| compound | symmetry | case | functional | remark | electron band mass [m_e] |
|---|---|---|---|---|---|
| γ-TaNO | - | under +0.75% shear between [100] and [010] | DFT-PBEsol | - | 1.17 |
| PbBeZn2S4 | P3m1 | - | GLLB-SC | - | 1.21 |
| HgZn<sub>3</sub>S<sub>4</sub> | P3m1 | +2% biaxial strain parallel to (0001) | DFT (LDA) | - | 0.10 |
| MgPb2ZnTe4 | Pmm2 | - | DFT-PBEsol | - | 0.28 |
| C<sub>4</sub>H<sub>3</sub>BrN<sub>2</sub> | P2<sub>1</sub>/c | under an applied pressure of 1 GPa | r2SCAN+D4 | - | 5.06 |
| PbCdSe<sub>2</sub> | P6<sub>3</sub>mc | -3% [11-20] uniaxial strain | DFT (LDA) | - | 0.24 |
| NaLiZnTe2 | P3m1 | -1.5% biaxial strain in the (0001) plane | DFT-r2SCAN | - | 0.15 |
| SbAsSe<sub>4</sub> | P-1 | - | HSE06+D3 | - | 0.45 |
| In<sub>4</sub>AlP<sub>2</sub>Sb<sub>3</sub> | Imm2 | - | LAK | - | 0.07 |
| CsHgN3O6 | R3 | -4.5% biaxial strain in the (0001) plane | PBEsol+D3(BJ) | - | 0.38 |
| Mg<sub>2</sub>CuScSe<sub>4</sub> | I-4 | under an applied pressure of 6 GPa | GLLB-SC | doubtful | 0.86 |
| CsYbSe2 | P63/mmc | - | DFT-PBEsol | - | 0.43 |
| C<sub>16</sub>H<sub>12</sub>N<sub>2</sub>O<sub>8</sub>PtS<sub>4</sub> | P-1 | under an applied pressure of 4 GPa | HSE06+D3(BJ) | doubtful: the cell isn't fully relaxed | 1.08 |
| RbPbBi | P63mc | - | DFT-HSE06 | - | 1.95 |
| Ag<sub>3</sub>AsSe<sub>3</sub> | R3c | - | DFT-PBEsol | - | 0.38 |
| Ba<sub>4</sub>CuAuAs<sub>2</sub> | P4/mmm | - | rSCAN | - | 0.16 |
| rhombohedral potassium niobate | - | - | optPBE-vdW | - | 0.84 |
| Ca<sub>4</sub>Sn<sub>2</sub>S<sub>3</sub>O<sub>5</sub> | Pm | +1% (001) biaxial strain, out-of-plane dimension fixed | DFT-r2SCAN | - | 0.35 |
| HfZr2S3Se3 | R3 | -1.5% uniaxial strain along [11-20], other dimensions held | r2SCAN+D3(BJ) | doubtful | 0.55 |
| Ag<sub>2</sub>GeS<sub>3</sub> | Cmc2<sub>1</sub> | +2.4% biaxial strain parallel to (100) | DFT-PBEsol | doubtful: the gap is so narrow that the bands may be inverted | 0.10 |
| C<sub>12</sub>H<sub>8</sub>O<sub>4</sub>S<sub>4</sub> | C222<sub>1</sub> | - | r2SCAN+D3(BJ)-ATM | - | 1.83 |
| LiNaPb<sub>2</sub>Cl<sub>6</sub> | R3 | - | DFT (LDA) | - | 1.25 |
| C<sub>4</sub>H<sub>5</sub>ClN<sub>2</sub>O<sub>4</sub> | P2<sub>1</sub>/c | under an applied pressure of 4.5 GPa | r2SCAN+D3(BJ) | - | 2.45 |
| C<sub>10</sub>H<sub>12</sub>P<sub>2</sub>O<sub>4</sub> | P-1 | - | DFT (LDA) | - | 1.70 |